First-principles data

We ran r²SCAN+rVV10 with HSE06 band edges on Au(001) on AlF3(01−12) (rhombohedral trifluoride structure) and found that its electron barrier is 2.26 eV.